Relaxed structures from a DFT study of the etch step (*GeH)(*Si)2Si(OH) + H2O(g) + H2O(g) → (*GeH)(*Si)Si(OH)2 + *SiH + H2O(g) (H2O breaking the Si-Si back bond, with a second H2O as the proton's relay) on Si0.5Ge0.5(100), with OH on each dimer's Si and H on its Ge, on alternate sides of the row

They can include metastable forms, forms that only their symmetry keeps from distorting, and reference structures, such as a clean host or a free molecule. Many lattices were held, and may come from another functional. Learned potentials proposed many of the starting structures, and made any amorphous part.

A slab (28 Ge, 28 H, 6 O and 28 Si atoms), relaxed in r2SCAN+rVV10 with the first 32 atoms held:
90
Lattice="11.0667 0 0 0 11.0667 0 0 0 27.5" pbc="T T F"
H 3.598 0.842 6.015
H 9.121 0.841 6.005
H 4.704 1.916 6.021
H 10.257 1.954 6.036
H 0.807 3.582 6.037
H 6.372 3.599 6.017
H 1.93 4.685 6.029
H 7.483 4.721 6.046
H 9.133 6.326 6.044
H 3.584 6.371 6
H 4.724 7.489 6.036
H 10.237 7.505 6.044
H 0.831 9.102 6.049
H 6.342 9.119 6.042
H 1.928 10.234 6.017
H 7.467 10.225 6.018
Ge 2.767 0 6.959
Ge 8.3 0 6.959
Si 0 2.767 6.959
Ge 5.533 2.767 6.959
Ge 2.767 5.533 6.959
Si 8.3 5.533 6.959
Si 0 8.3 6.959
Si 5.533 8.3 6.959
Si 1.383 1.383 8.343
Ge 6.917 1.383 8.343
Si 4.15 4.15 8.343
Ge 9.683 4.15 8.343
Si 1.383 6.917 8.343
Si 6.917 6.917 8.343
Ge 4.15 9.683 8.343
Ge 9.683 9.683 8.343
Si 2.716 2.808 9.67
Si 0.05 5.514 9.704
Ge 5.535 5.533 9.721
Ge 2.754 8.278 9.75
Si 8.255 8.307 9.686
Si 5.546 11.054 9.719
Ge 0.007 0.038 9.768
Ge 8.337 2.736 9.795
Ge 4.105 1.39 10.991
Ge 9.663 6.906 10.988
Si 1.352 4.114 11.13
Si 6.931 4.163 11.064
Si 1.404 9.698 11.083
Si 9.727 1.389 11.237
Ge 4.164 6.913 11.227
Ge 6.918 9.683 11.169
Ge 5.522 2.784 12.374
Si 8.276 5.545 12.357
Ge 11.04 8.328 12.392
Si 2.773 11.057 12.388
Si 0.038 2.747 12.597
Ge 2.721 5.465 12.599
Si 5.55 8.318 12.625
Ge 8.35 0.003 12.658
Si 6.985 6.858 13.827
Si 4.128 9.78 13.844
Si 1.459 1.283 13.867
Ge 6.83 1.451 13.932
Ge 9.604 4.209 13.852
Ge 1.283 6.94 13.92
Ge 4.198 4.076 13.968
Si 9.772 9.615 13.964
Si 6.026 5.129 15.109
Si 10.523 5.989 15.135
Ge 8.803 7.757 15.142
Ge 2.313 8.822 15.076
Si 0.559 10.534 15.091
Si 5.063 0.428 15.166
Ge 3.285 2.146 15.186
Ge 7.707 3.37 15.158
O 10.434 2.376 16.635
H 2.839 2.508 16.626
H 8.013 3.11 16.645
O 10.877 5.352 16.644
H 8.37 8.109 16.589
H 2.67 8.509 16.56
O 5.714 5.56 16.683
O 0.273 10.857 16.727
O 5.558 11.022 16.662
H 6.512 0.099 16.833
O 8.354 0.331 16.793
H 8.885 1.149 16.812
H 10.687 3.292 16.828
H 5.498 6.483 16.845
H 0.092 1.798 16.909
H 8.989 10.711 17.024
H 0.249 5.931 17.275
H 0.925 10.453 17.309

A slab (28 Ge, 28 H, 6 O and 28 Si atoms), relaxed in r2SCAN+rVV10 with the first 32 atoms held:
90
Lattice="11.0667 0 0 0 11.0667 0 0 0 27.5" pbc="T T F"
H 3.598 0.842 6.015
H 9.121 0.841 6.005
H 4.704 1.916 6.021
H 10.257 1.954 6.036
H 0.807 3.582 6.037
H 6.372 3.599 6.017
H 1.93 4.685 6.029
H 7.483 4.721 6.046
H 9.133 6.326 6.044
H 3.584 6.371 6
H 4.724 7.489 6.036
H 10.237 7.505 6.044
H 0.831 9.102 6.049
H 6.342 9.119 6.042
H 1.928 10.234 6.017
H 7.467 10.225 6.018
Ge 2.767 0 6.959
Ge 8.3 0 6.959
Si 0 2.767 6.959
Ge 5.533 2.767 6.959
Ge 2.767 5.533 6.959
Si 8.3 5.533 6.959
Si 0 8.3 6.959
Si 5.533 8.3 6.959
Si 1.383 1.383 8.343
Ge 6.917 1.383 8.343
Si 4.15 4.15 8.343
Ge 9.683 4.15 8.343
Si 1.383 6.917 8.343
Si 6.917 6.917 8.343
Ge 4.15 9.683 8.343
Ge 9.683 9.683 8.343
Si 2.718 2.808 9.671
Si 0.05 5.514 9.704
Ge 5.537 5.53 9.723
Ge 2.754 8.28 9.747
Si 8.254 8.305 9.686
Si 5.544 11.053 9.72
Ge 0.003 0.043 9.768
Ge 8.339 2.735 9.794
Ge 4.102 1.386 10.997
Ge 9.663 6.906 10.991
Si 1.356 4.119 11.129
Si 6.937 4.158 11.067
Si 1.401 9.701 11.074
Si 9.722 1.393 11.243
Ge 4.163 6.913 11.221
Ge 6.913 9.678 11.167
Ge 5.527 2.779 12.377
Si 8.277 5.543 12.364
Ge 11.054 8.322 12.382
Si 2.768 11.05 12.389
Si 0.048 2.751 12.592
Ge 2.72 5.478 12.6
Si 5.545 8.312 12.625
Ge 8.352 11.053 12.654
Si 6.977 6.849 13.833
Si 4.095 9.747 13.843
Si 1.449 1.273 13.859
Ge 6.83 1.433 13.94
Ge 9.628 4.219 13.858
Ge 1.308 6.973 13.927
Si 9.794 9.606 13.943
Ge 4.215 4.097 13.959
Si 5.01 0.421 15.121
Ge 3.28 2.168 15.137
Si 6.051 5.108 15.13
Si 10.52 6.045 15.109
Ge 8.786 7.779 15.12
Ge 2.226 8.911 15.086
Ge 7.743 3.346 15.164
Si 0.401 10.695 15.21
O 9.939 1.096 15.642
H 9.291 0.666 16.218
H 10.368 1.802 16.231
H 2.677 8.5 16.531
H 2.885 2.497 16.611
H 8.112 3.039 16.638
H 8.372 8.12 16.573
O 5.742 5.52 16.71
O 10.876 5.498 16.663
O 5.38 10.943 16.651
H 5.279 6.352 16.851
O 0.461 10.754 16.89
H 11.056 3.781 17.005
H 0.996 2.603 17.157
O 0.054 2.816 17.166
H 1.139 10.171 17.249
H 5.707 0.54 17.266
H 0.133 6.159 17.284

A slab (28 Ge, 28 H, 6 O and 28 Si atoms), relaxed in r2SCAN+rVV10 with the first 32 atoms held:
90
Lattice="11.0667 0 0 0 11.0667 0 0 0 27.5" pbc="T T F"
H 3.598 0.842 6.015
H 9.121 0.841 6.005
H 4.704 1.916 6.021
H 10.257 1.954 6.036
H 0.807 3.582 6.037
H 6.372 3.599 6.017
H 1.93 4.685 6.029
H 7.483 4.721 6.046
H 9.133 6.326 6.044
H 3.584 6.371 6
H 4.724 7.489 6.036
H 10.237 7.505 6.044
H 0.831 9.102 6.049
H 6.342 9.119 6.042
H 1.928 10.234 6.017
H 7.467 10.225 6.018
Ge 2.767 0 6.959
Ge 8.3 0 6.959
Si 0 2.767 6.959
Ge 5.533 2.767 6.959
Ge 2.767 5.533 6.959
Si 8.3 5.533 6.959
Si 0 8.3 6.959
Si 5.533 8.3 6.959
Si 1.383 1.383 8.343
Ge 6.917 1.383 8.343
Si 4.15 4.15 8.343
Ge 9.683 4.15 8.343
Si 1.383 6.917 8.343
Si 6.917 6.917 8.343
Ge 4.15 9.683 8.343
Ge 9.683 9.683 8.343
Si 2.725 2.803 9.664
Si 0.04 5.544 9.695
Ge 5.535 5.528 9.723
Ge 2.743 8.279 9.748
Si 8.259 8.304 9.699
Si 5.565 11.045 9.73
Ge 11.065 0.04 9.764
Ge 8.338 2.721 9.791
Ge 4.114 1.377 10.989
Ge 9.67 6.926 11.026
Si 6.934 4.143 11.055
Si 1.366 4.156 11.075
Si 1.376 9.691 11.077
Si 9.727 1.385 11.247
Ge 4.157 6.919 11.215
Ge 6.943 9.677 11.209
Si 8.267 5.526 12.347
Ge 5.535 2.76 12.379
Si 2.751 11.046 12.359
Si 0.041 2.825 12.504
Ge 11.056 8.344 12.455
Ge 2.727 5.464 12.586
Si 5.52 8.315 12.629
Ge 8.405 11.048 12.738
Si 1.479 1.403 13.715
Ge 9.621 4.209 13.843
Si 6.926 6.8 13.79
Si 4.05 9.757 13.84
Ge 1.295 6.912 13.932
Ge 6.81 1.403 13.961
Ge 4.192 4.054 13.955
Si 9.797 9.554 14.109
H 0.508 0.525 14.43
Si 4.962 0.417 15.136
Ge 7.724 3.334 15.136
Si 6.001 5.091 15.105
Si 10.491 6.01 15.139
Ge 8.699 7.683 15.107
Ge 3.231 2.163 15.16
Ge 2.402 8.68 15.209
Si 0.33 9.742 15.927
H 3.051 8.116 16.496
H 2.785 2.518 16.595
H 8.121 3.004 16.61
O 5.562 5.561 16.633
H 8.238 7.968 16.556
H 0.277 2.057 16.709
O 10.848 5.721 16.729
O 5.314 10.902 16.65
O 0.39 0.124 16.756
H 10.036 2.846 16.786
O 10.995 2.959 16.821
H 0.081 4.811 16.926
H 6.091 6.263 17.027
H 0.011 7.799 17.171
O 10.933 8.756 17.171
H 5.663 0.465 17.287
H 0.356 11.011 17.705

A slab (28 Ge, 28 H, 6 O and 28 Si atoms), relaxed in r2SCAN+rVV10 with the first 32 atoms held:
90
Lattice="11.0667 0 0 0 11.0667 0 0 0 27.5" pbc="T T F"
H 3.598 0.842 6.015
H 9.121 0.841 6.005
H 4.704 1.916 6.021
H 10.257 1.954 6.036
H 0.807 3.582 6.037
H 6.372 3.599 6.017
H 1.93 4.685 6.029
H 7.483 4.721 6.046
H 9.133 6.326 6.044
H 3.584 6.371 6
H 4.724 7.489 6.036
H 10.237 7.505 6.044
H 0.831 9.102 6.049
H 6.342 9.119 6.042
H 1.928 10.234 6.017
H 7.467 10.225 6.018
Ge 2.767 0 6.959
Ge 8.3 0 6.959
Si 0 2.767 6.959
Ge 5.533 2.767 6.959
Ge 2.767 5.533 6.959
Si 8.3 5.533 6.959
Si 0 8.3 6.959
Si 5.533 8.3 6.959
Si 1.383 1.383 8.343
Ge 6.917 1.383 8.343
Si 4.15 4.15 8.343
Ge 9.683 4.15 8.343
Si 1.383 6.917 8.343
Si 6.917 6.917 8.343
Ge 4.15 9.683 8.343
Ge 9.683 9.683 8.343
Si 2.719 2.812 9.674
Si 0.046 5.52 9.705
Ge 5.538 5.528 9.723
Ge 2.756 8.275 9.748
Si 8.254 8.304 9.692
Si 5.548 11.049 9.717
Ge 0.003 0.041 9.763
Ge 8.336 2.735 9.792
Ge 4.111 1.384 10.988
Ge 9.662 6.908 11.001
Si 1.358 4.132 11.131
Si 6.939 4.16 11.069
Si 1.397 9.696 11.068
Si 9.719 1.388 11.234
Ge 4.169 6.912 11.224
Ge 6.904 9.671 11.176
Ge 5.536 2.77 12.373
Si 8.277 5.54 12.374
Ge 11.047 8.334 12.393
Si 2.77 11.049 12.367
Si 0.034 2.761 12.572
Ge 2.718 5.498 12.612
Si 5.537 8.304 12.648
Ge 8.35 11.05 12.653
Si 1.444 1.284 13.81
Si 4.074 9.753 13.849
Ge 6.836 1.429 13.945
Ge 4.197 4.071 13.941
Ge 9.635 4.228 13.864
Si 6.989 6.848 13.857
Ge 1.301 6.995 13.945
Si 9.78 9.612 13.963
Si 5.008 0.416 15.117
Ge 3.266 2.143 15.125
Si 6.014 5.096 15.105
Si 0.487 10.645 15.134
Ge 7.753 3.341 15.175
Si 10.566 6.016 15.16
Ge 8.815 7.754 15.158
Ge 2.246 8.9 15.163
O 0.109 0.096 16.646
H 2.861 2.443 16.593
H 8.144 3.006 16.639
O 5.444 5.555 16.617
H 8.367 8.11 16.597
H 2.674 8.533 16.602
O 5.36 10.935 16.643
O 11.001 5.491 16.675
H 0.147 1.061 16.813
H 0.895 5.593 16.882
H 11.028 3.663 17.041
H 3.459 5.522 16.994
H 2.608 4.253 17.147
H 6.007 6.151 17.123
H 5.832 0.477 17.22
O 2.557 5.218 17.185
O 0.193 2.775 17.38
H 10.917 2.766 18.279

A slab (28 Ge, 28 H, 6 O and 28 Si atoms), relaxed in r2SCAN+rVV10 with the first 32 atoms held:
90
Lattice="11.0667 0 0 0 11.0667 0 0 0 27.5" pbc="T T F"
H 3.598 0.842 6.015
H 9.121 0.841 6.005
H 4.704 1.916 6.021
H 10.257 1.954 6.036
H 0.807 3.582 6.037
H 6.372 3.599 6.017
H 1.93 4.685 6.029
H 7.483 4.721 6.046
H 9.133 6.326 6.044
H 3.584 6.371 6
H 4.724 7.489 6.036
H 10.237 7.505 6.044
H 0.831 9.102 6.049
H 6.342 9.119 6.042
H 1.928 10.234 6.017
H 7.467 10.225 6.018
Ge 2.767 0 6.959
Ge 8.3 0 6.959
Si 0 2.767 6.959
Ge 5.533 2.767 6.959
Ge 2.767 5.533 6.959
Si 8.3 5.533 6.959
Si 0 8.3 6.959
Si 5.533 8.3 6.959
Si 1.383 1.383 8.343
Ge 6.917 1.383 8.343
Si 4.15 4.15 8.343
Ge 9.683 4.15 8.343
Si 1.383 6.917 8.343
Si 6.917 6.917 8.343
Ge 4.15 9.683 8.343
Ge 9.683 9.683 8.343
Si 2.721 2.809 9.674
Si 0.052 5.514 9.702
Ge 5.537 5.53 9.723
Ge 2.757 8.276 9.749
Si 8.252 8.306 9.689
Si 5.543 11.053 9.718
Ge 0.006 0.038 9.764
Ge 8.337 2.737 9.793
Ge 4.108 1.387 10.998
Ge 9.665 6.903 10.986
Si 1.366 4.13 11.133
Si 6.933 4.159 11.067
Si 1.404 9.699 11.074
Si 9.725 1.39 11.233
Ge 4.168 6.912 11.23
Ge 6.899 9.674 11.172
Ge 5.529 2.779 12.383
Si 8.277 5.545 12.356
Ge 11.052 8.32 12.38
Si 2.771 11.051 12.384
Si 0.052 2.753 12.575
Ge 2.731 5.484 12.623
Si 5.531 8.314 12.648
Ge 8.341 11.059 12.638
Si 1.463 1.292 13.845
Ge 9.633 4.216 13.834
Si 6.985 6.848 13.835
Ge 6.826 1.425 13.938
Ge 1.304 6.986 13.946
Si 9.769 9.606 13.922
Si 4.085 9.771 13.866
Ge 4.204 4.063 13.978
Ge 7.744 3.353 15.132
Si 6.029 5.115 15.119
Si 10.54 6.006 15.119
Ge 8.808 7.76 15.131
Si 0.466 10.622 15.1
Si 5.04 0.415 15.172
Ge 3.278 2.142 15.194
Ge 2.246 8.9 15.156
O 11.03 0.011 16.614
H 2.828 2.51 16.625
H 8.152 3.062 16.607
O 10.913 5.389 16.641
H 8.379 8.111 16.579
H 2.642 8.54 16.608
O 5.586 5.57 16.651
O 5.488 11 16.675
H 0.083 0.955 16.859
H 8.294 1.217 16.922
H 6.451 10.996 16.859
H 9.109 10.993 16.945
H 6.084 6.293 17.047
O 8.204 0.266 17.072
H 10.983 3.516 17.06
H 0.419 5.94 17.186
O 10.967 2.611 17.42
H 10.478 2.678 18.246

A slab (28 Ge, 28 H, 6 O and 28 Si atoms), relaxed in r2SCAN+rVV10 with the first 32 atoms held:
90
Lattice="11.0667 0 0 0 11.0667 0 0 0 27.5" pbc="T T F"
H 3.598 0.842 6.015
H 9.121 0.841 6.005
H 4.704 1.916 6.021
H 10.257 1.954 6.036
H 0.807 3.582 6.037
H 6.372 3.599 6.017
H 1.93 4.685 6.029
H 7.483 4.721 6.046
H 9.133 6.326 6.044
H 3.584 6.371 6
H 4.724 7.489 6.036
H 10.237 7.505 6.044
H 0.831 9.102 6.049
H 6.342 9.119 6.042
H 1.928 10.234 6.017
H 7.467 10.225 6.018
Ge 2.767 0 6.959
Ge 8.3 0 6.959
Si 0 2.767 6.959
Ge 5.533 2.767 6.959
Ge 2.767 5.533 6.959
Si 8.3 5.533 6.959
Si 0 8.3 6.959
Si 5.533 8.3 6.959
Si 1.383 1.383 8.343
Ge 6.917 1.383 8.343
Si 4.15 4.15 8.343
Ge 9.683 4.15 8.343
Si 1.383 6.917 8.343
Si 6.917 6.917 8.343
Ge 4.15 9.683 8.343
Ge 9.683 9.683 8.343
Si 2.719 2.813 9.675
Si 0.044 5.522 9.708
Ge 5.537 5.528 9.722
Ge 2.755 8.274 9.746
Si 8.254 8.303 9.693
Si 5.549 11.047 9.716
Ge 0.005 0.039 9.763
Ge 8.338 2.737 9.791
Ge 4.113 1.383 10.985
Ge 9.66 6.91 11.011
Si 1.359 4.136 11.132
Si 6.941 4.163 11.066
Si 1.396 9.692 11.069
Si 9.726 1.394 11.23
Ge 4.163 6.908 11.223
Ge 6.904 9.669 11.177
Ge 5.539 2.771 12.365
Si 8.273 5.54 12.381
Ge 11.051 8.334 12.406
Si 2.774 11.044 12.361
Si 0.04 2.767 12.575
Ge 2.713 5.499 12.622
Si 5.533 8.296 12.642
Ge 8.355 11.058 12.639
Si 1.463 1.291 13.803
Si 4.075 9.744 13.84
Ge 6.845 1.431 13.93
Ge 4.202 4.065 13.938
Ge 9.64 4.231 13.871
Si 6.976 6.845 13.861
Ge 1.288 6.988 13.973
Si 9.779 9.633 13.96
Si 5.032 0.399 15.093
Ge 3.3 2.125 15.12
Si 6.011 5.083 15.113
Ge 8.791 7.788 15.143
Si 0.49 10.667 15.125
Ge 7.759 3.336 15.172
Si 10.514 6.043 15.178
Ge 2.243 8.909 15.164
O 0.097 0.165 16.627
H 2.952 2.386 16.599
H 8.153 2.99 16.633
O 5.416 5.498 16.626
H 8.351 8.135 16.586
H 2.675 8.554 16.608
O 5.401 10.908 16.613
O 10.843 5.63 16.744
H 0.318 1.095 16.809
H 10.921 4.671 16.934
H 5.918 0.429 17.173
H 3.444 5.122 17.153
H 1.982 5.659 17.185
H 5.965 6.077 17.165
O 0.501 3.034 17.403
H 1.386 3.466 17.397
O 2.537 4.904 17.42
H 0.281 2.944 18.337

A slab (28 Ge, 28 H, 6 O and 28 Si atoms), relaxed in r2SCAN+rVV10 with the first 32 atoms held:
90
Lattice="11.0667 0 0 0 11.0667 0 0 0 27.5" pbc="T T F"
H 3.598 0.842 6.015
H 9.121 0.841 6.005
H 4.704 1.916 6.021
H 10.257 1.954 6.036
H 0.807 3.582 6.037
H 6.372 3.599 6.017
H 1.93 4.685 6.029
H 7.483 4.721 6.046
H 9.133 6.326 6.044
H 3.584 6.371 6
H 4.724 7.489 6.036
H 10.237 7.505 6.044
H 0.831 9.102 6.049
H 6.342 9.119 6.042
H 1.928 10.234 6.017
H 7.467 10.225 6.018
Ge 2.767 0 6.959
Ge 8.3 0 6.959
Si 0 2.767 6.959
Ge 5.533 2.767 6.959
Ge 2.767 5.533 6.959
Si 8.3 5.533 6.959
Si 0 8.3 6.959
Si 5.533 8.3 6.959
Si 1.383 1.383 8.343
Ge 6.917 1.383 8.343
Si 4.15 4.15 8.343
Ge 9.683 4.15 8.343
Si 1.383 6.917 8.343
Si 6.917 6.917 8.343
Ge 4.15 9.683 8.343
Ge 9.683 9.683 8.343
Si 2.722 2.808 9.674
Si 0.052 5.513 9.703
Ge 5.537 5.531 9.725
Ge 2.755 8.28 9.746
Si 8.252 8.304 9.689
Si 5.543 11.052 9.719
Ge 0.003 0.041 9.765
Ge 8.337 2.736 9.789
Ge 4.107 1.385 10.999
Ge 9.664 6.901 10.988
Si 1.365 4.127 11.131
Si 6.939 4.156 11.065
Si 1.4 9.7 11.072
Si 9.719 1.393 11.232
Ge 4.167 6.922 11.224
Ge 6.9 9.672 11.172
Ge 5.538 2.773 12.379
Si 8.279 5.54 12.362
Ge 11.049 8.322 12.378
Si 2.759 11.057 12.386
Si 0.044 2.755 12.574
Ge 2.73 5.492 12.607
Ge 8.339 11.057 12.64
Si 5.535 8.313 12.65
Si 1.435 1.286 13.848
Ge 9.635 4.216 13.847
Si 6.985 6.842 13.84
Ge 4.219 4.088 13.948
Ge 1.3 6.978 13.937
Si 9.768 9.609 13.924
Si 4.078 9.767 13.86
Ge 6.831 1.424 13.954
Si 4.984 0.449 15.136
Ge 3.255 2.191 15.135
Si 6.04 5.101 15.125
Si 10.534 6.018 15.127
Ge 8.803 7.768 15.125
Ge 2.249 8.884 15.144
Si 0.464 10.595 15.12
Ge 7.762 3.336 15.163
H 2.872 2.576 16.581
H 8.18 2.995 16.618
H 8.376 8.116 16.574
H 2.649 8.524 16.596
O 11.035 10.993 16.634
O 10.883 5.437 16.659
O 5.567 5.55 16.651
O 5.299 11.006 16.689
H 10.713 2.09 17.068
H 6.127 6.188 17.104
H 5.966 0.433 17.176
H 0.001 3.598 17.227
H 0.686 0.092 17.304
H 0.233 6.053 17.271
O 0.144 2.718 17.609
H 2.714 0.695 18.083
H 1.47 1.61 18.243
O 1.8 0.699 18.387

A slab (28 Ge, 26 H, 5 O and 28 Si atoms), relaxed in r2SCAN+rVV10 with the first 32 atoms held:
87
Lattice="11.0667 0 0 0 11.0667 0 0 0 27.5" pbc="T T F"
H 3.598 0.842 6.015
H 9.121 0.841 6.005
H 4.704 1.916 6.021
H 10.257 1.954 6.036
H 0.807 3.582 6.037
H 6.372 3.599 6.017
H 1.93 4.685 6.029
H 7.483 4.721 6.046
H 9.133 6.326 6.044
H 3.584 6.371 6
H 4.724 7.489 6.036
H 10.237 7.505 6.044
H 0.831 9.102 6.049
H 6.342 9.119 6.042
H 1.928 10.234 6.017
H 7.467 10.225 6.018
Ge 2.767 0 6.959
Ge 8.3 0 6.959
Si 0 2.767 6.959
Ge 5.533 2.767 6.959
Ge 2.767 5.533 6.959
Si 8.3 5.533 6.959
Si 0 8.3 6.959
Si 5.533 8.3 6.959
Si 1.383 1.383 8.343
Ge 6.917 1.383 8.343
Si 4.15 4.15 8.343
Ge 9.683 4.15 8.343
Si 1.383 6.917 8.343
Si 6.917 6.917 8.343
Ge 4.15 9.683 8.343
Ge 9.683 9.683 8.343
Si 2.728 2.802 9.664
Si 0.037 5.545 9.696
Ge 5.534 5.529 9.725
Ge 2.742 8.279 9.744
Si 8.259 8.305 9.7
Si 5.568 11.043 9.73
Ge 11.062 0.042 9.765
Ge 8.334 2.724 9.79
Ge 4.124 1.38 10.99
Ge 9.672 6.93 11.03
Si 6.936 4.146 11.059
Si 1.367 4.157 11.072
Si 1.381 9.696 11.073
Si 9.719 1.389 11.245
Ge 4.152 6.921 11.213
Ge 6.944 9.677 11.212
Ge 5.541 2.763 12.387
Si 8.266 5.533 12.353
Si 2.755 11.051 12.352
Si 0.039 2.827 12.497
Ge 11.06 8.353 12.452
Ge 2.73 5.459 12.585
Si 5.514 8.315 12.627
Ge 8.404 11.051 12.742
Si 1.467 1.397 13.704
Ge 9.623 4.212 13.848
Si 6.907 6.795 13.796
Si 4.051 9.764 13.839
Ge 1.309 6.924 13.927
Ge 6.813 1.408 13.975
Ge 4.195 4.054 13.962
Si 9.8 9.556 14.104
H 0.488 0.511 14.391
Si 4.952 0.428 15.141
Si 6.029 5.063 15.125
Si 10.489 6.044 15.108
Ge 8.675 7.698 15.089
Ge 3.21 2.165 15.153
Ge 7.753 3.32 15.164
Ge 2.396 8.697 15.209
Si 0.314 9.749 15.938
H 8.245 7.98 16.545
H 3.061 8.109 16.484
H 2.756 2.524 16.584
H 8.172 3.017 16.628
O 0.369 0.142 16.702
O 5.751 5.478 16.708
O 10.957 5.799 16.701
O 5.294 10.915 16.659
H 5.195 6.248 16.863
H 0.004 7.786 17.118
O 10.94 8.745 17.173
H 5.709 0.461 17.273
H 10.303 5.381 17.273
H 0.385 0.039 17.66

A slab (28 Ge, 26 H, 5 O and 28 Si atoms), relaxed in r2SCAN+rVV10 with the first 32 atoms held:
87
Lattice="11.0667 0 0 0 11.0667 0 0 0 27.5" pbc="T T F"
H 3.598 0.842 6.015
H 9.121 0.841 6.005
H 4.704 1.916 6.021
H 10.257 1.954 6.036
H 0.807 3.582 6.037
H 6.372 3.599 6.017
H 1.93 4.685 6.029
H 7.483 4.721 6.046
H 9.133 6.326 6.044
H 3.584 6.371 6
H 4.724 7.489 6.036
H 10.237 7.505 6.044
H 0.831 9.102 6.049
H 6.342 9.119 6.042
H 1.928 10.234 6.017
H 7.467 10.225 6.018
Ge 2.767 0 6.959
Ge 8.3 0 6.959
Si 0 2.767 6.959
Ge 5.533 2.767 6.959
Ge 2.767 5.533 6.959
Si 8.3 5.533 6.959
Si 0 8.3 6.959
Si 5.533 8.3 6.959
Si 1.383 1.383 8.343
Ge 6.917 1.383 8.343
Si 4.15 4.15 8.343
Ge 9.683 4.15 8.343
Si 1.383 6.917 8.343
Si 6.917 6.917 8.343
Ge 4.15 9.683 8.343
Ge 9.683 9.683 8.343
Si 2.727 2.802 9.665
Si 0.038 5.544 9.695
Ge 5.536 5.53 9.724
Ge 2.744 8.279 9.745
Si 8.258 8.303 9.701
Si 5.567 11.043 9.729
Ge 11.064 0.041 9.765
Ge 8.333 2.725 9.791
Ge 4.123 1.379 10.989
Ge 9.668 6.924 11.029
Si 6.935 4.146 11.061
Si 1.368 4.159 11.073
Si 1.381 9.695 11.074
Si 9.721 1.389 11.243
Ge 4.154 6.92 11.214
Ge 6.94 9.675 11.212
Ge 5.539 2.761 12.386
Si 8.27 5.524 12.359
Ge 11.064 8.34 12.447
Si 2.757 11.049 12.353
Si 0.036 2.831 12.495
Ge 2.729 5.465 12.588
Si 5.51 8.317 12.633
Ge 8.398 11.055 12.734
Si 1.468 1.4 13.696
Si 6.9 6.787 13.794
Ge 9.621 4.202 13.858
Ge 1.297 6.912 13.935
Si 4.046 9.764 13.851
Ge 6.813 1.41 13.973
Ge 4.188 4.048 13.959
Si 9.791 9.552 14.083
H 0.486 0.512 14.375
Si 4.954 0.432 15.139
Si 6.006 5.065 15.12
Si 10.505 5.997 15.147
Ge 8.701 7.664 15.064
Ge 3.204 2.163 15.155
Ge 7.746 3.32 15.169
Ge 2.396 8.68 15.213
Si 0.321 9.757 15.884
H 8.262 7.985 16.532
H 3.04 8.118 16.504
H 2.747 2.522 16.585
H 8.161 2.998 16.626
O 5.557 5.541 16.645
O 0.332 0.135 16.683
O 10.857 5.567 16.704
O 5.308 10.94 16.665
H 6.089 6.235 17.047
O 10.991 8.6 17.035
H 0.143 6.311 17.211
H 5.695 0.513 17.27
H 10.067 8.603 17.319
H 0.602 0.077 17.605

A slab (28 Ge, 26 H, 5 O and 28 Si atoms), relaxed in r2SCAN+rVV10 with the first 32 atoms held:
87
Lattice="11.0667 0 0 0 11.0667 0 0 0 27.5" pbc="T T F"
H 3.598 0.842 6.015
H 9.121 0.841 6.006
H 4.704 1.916 6.021
H 10.257 1.954 6.036
H 0.807 3.582 6.037
H 6.372 3.599 6.017
H 1.93 4.685 6.029
H 7.483 4.721 6.046
H 9.133 6.326 6.044
H 3.584 6.371 6
H 4.724 7.488 6.036
H 10.237 7.505 6.044
H 0.831 9.102 6.049
H 6.342 9.119 6.042
H 1.928 10.234 6.017
H 7.467 10.225 6.018
Ge 2.767 0 6.959
Ge 8.3 0 6.959
Si 0 2.767 6.959
Ge 5.533 2.767 6.959
Ge 2.767 5.533 6.959
Si 8.3 5.533 6.959
Si 0 8.3 6.959
Si 5.533 8.3 6.959
Si 1.383 1.383 8.343
Ge 6.917 1.383 8.343
Si 4.15 4.15 8.343
Ge 9.683 4.15 8.343
Si 1.383 6.917 8.343
Si 6.917 6.917 8.343
Ge 4.15 9.683 8.343
Ge 9.683 9.683 8.343
Si 2.727 2.802 9.665
Si 0.038 5.544 9.695
Ge 5.535 5.53 9.725
Ge 2.743 8.279 9.747
Si 8.26 8.303 9.701
Si 5.566 11.043 9.729
Ge 11.063 0.042 9.765
Ge 8.333 2.725 9.791
Ge 4.122 1.38 10.991
Ge 9.67 6.924 11.029
Si 6.936 4.148 11.061
Si 1.37 4.161 11.075
Si 1.376 9.691 11.076
Si 9.72 1.388 11.245
Ge 4.155 6.921 11.215
Ge 6.942 9.675 11.209
Ge 5.541 2.762 12.386
Si 8.271 5.527 12.359
Si 2.76 11.041 12.353
Si 0.032 2.835 12.497
Ge 11.058 8.341 12.453
Ge 2.725 5.472 12.592
Si 5.517 8.314 12.631
Ge 8.4 11.049 12.736
Si 1.488 1.416 13.688
Si 6.919 6.799 13.798
Si 4.053 9.761 13.847
Ge 9.624 4.212 13.861
Ge 1.295 6.917 13.944
Ge 6.819 1.413 13.972
Ge 4.2 4.066 13.955
Si 9.795 9.555 14.094
H 0.518 0.542 14.419
Si 4.965 0.426 15.139
Ge 3.234 2.173 15.148
Si 6.016 5.079 15.12
Ge 8.703 7.682 15.097
Ge 7.748 3.324 15.17
Si 10.497 6.008 15.159
Ge 2.406 8.683 15.213
Si 0.335 9.762 15.905
H 0.467 0.895 16.437
H 8.231 7.991 16.544
H 3.052 8.128 16.503
H 2.747 2.518 16.575
H 8.167 2.997 16.626
O 5.559 5.548 16.643
O 10.851 5.559 16.71
O 5.307 10.925 16.66
O 0.323 0.041 16.854
O 10.991 8.596 17.029
H 6.099 6.226 17.062
H 0.061 6.318 17.243
H 5.638 0.499 17.297
H 10.384 8.906 17.711
